First-principles data

Crystal, Symmetry, System, Theory, Result
wurtz-stannite copper zinc silicon sulfide, -, -0.75% strain applied along the [001] axis, HSE06 hybrid DFT, longest Zn bond length in the first coordination shell 2.381 Å
Ta3ZnN, Cmcm, under 2 GPa, r2SCAN meta-GGA, longest Zn bond length in the first coordination shell 2.724 Å; ΔV/V0 -0.800 %
Sr2AuZn, P21/m, under biaxial strain of -1.5% in the (001) plane, r2SCAN meta-GGA, longest Zn bond length in the first coordination shell 2.650 Å; out-of-plane strain normal to (001) 1.728 %
β-zinc pyrovanadate, C2/m, under biaxial strain of -4.5% in the (001) plane, HSE06 hybrid DFT, longest Zn bond length in the first coordination shell 2.350 Å